DFT results

formula  method  remark  thermochemical threshold energy at 0 K [eV]
gas-phase dissociative ionization e⁻ + Ga(allyl)Me → GaMe + allyl⁺ + 2 e⁻  PBE0-D3(BJ)//ωB97X-D3(BJ)  not checked against measurements  9.01
Mo(CO)2⁺ formation from gas-phase MoCl(CO)2 (e⁻ + MoCl(CO)2 → Mo(CO)2⁺ + Cl + 2e⁻)  CCSD(T)//ωB97X-D3(BJ)  not checked against measurements; a large triples correction; a ground state's spin is unsure  11.11